First-principles data

Tl2HgPuCl6 in R3, No. 146 / r2SCAN+rVV10 shifted to the HSE06 gap / calculated absorption onset energy minus bandgap: 0.02 eV / optical absorption edge at 10 μm⁻¹ (direct transitions only): 3.39 eV / direct-transition absorption coefficient α(589 nm): 2.0 per μm / theoretical maximum power conversion efficiency of a 0.5 μm thick solar cell from direct absorption: 21.2 %
SnSb4Se7 in P-3m1, No. 164 / r2SCAN+rVV10 shifted to the HSE06 gap / calculated absorption onset energy minus bandgap: 0.33 eV / optical absorption edge at 10 μm⁻¹ (direct transitions only): 1.16 eV / direct-transition absorption coefficient α(589 nm): 77 per μm / theoretical maximum power conversion efficiency of a 0.5 μm thick solar cell from direct absorption: 5.1 %
BaAgAuSnSe4 in C2, No. 5 / r2SCAN+rVV10 shifted to the HSE06 gap / calculated absorption onset energy minus bandgap: 0.99 eV / optical absorption edge at 10 μm⁻¹ (direct transitions only): 2.51 eV / direct-transition absorption coefficient α(589 nm): 1.7 per μm / theoretical maximum power conversion efficiency of a 0.5 μm thick solar cell from direct absorption: 13.4 %
brownmillerite Sr2In2O5 in Ima2 / r2SCAN shifted to the HSE06 gap / calculated absorption onset energy minus bandgap: 1.08 eV / optical absorption edge at 10 μm⁻¹ (direct transitions only): 3.98 eV / direct-transition absorption coefficient α(589 nm): 0.00 per μm / theoretical maximum power conversion efficiency of a 0.5 μm thick solar cell from direct absorption: 1.2 %
AgScSe2 in Cm, No. 8 / r2SCAN shifted to the HSE06 gap / calculated absorption onset energy minus bandgap: 0.90 eV / optical absorption edge at 10 μm⁻¹ (direct transitions only): 2.56 eV / direct-transition absorption coefficient α(589 nm): 0.00 per μm / theoretical maximum power conversion efficiency of a 0.5 μm thick solar cell from direct absorption: 9.2 %
Rb3Ce2InSe6 in C2/m, No. 12 / r2SCAN+rVV10 shifted to the HSE06 gap / calculated absorption onset energy minus bandgap: 1.65 eV / optical absorption edge at 10 μm⁻¹ (direct transitions only): 4.16 eV / direct-transition absorption coefficient α(589 nm): 0.00 per μm / theoretical maximum power conversion efficiency of a 0.5 μm thick solar cell from direct absorption: 4.6 %
KTc(SO4)2 in R-3, No. 148 / r2SCAN shifted to the HSE06 gap / calculated absorption onset energy minus bandgap: 0.08 eV / optical absorption edge at 10 μm⁻¹ (direct transitions only): 5.84 eV / direct-transition absorption coefficient α(589 nm): 0.00 per μm / theoretical maximum power conversion efficiency of a 0.5 μm thick solar cell from direct absorption: 7.5 %
Cu2ScO4 in C2/c, No. 15 / r2SCAN shifted to the HSE06 gap / calculated absorption onset energy minus bandgap: 0.07 eV / optical absorption edge at 10 μm⁻¹ (direct transitions only): 2.04 eV / direct-transition absorption coefficient α(589 nm): 22 per μm / theoretical maximum power conversion efficiency of a 0.5 μm thick solar cell from direct absorption: 19.5 %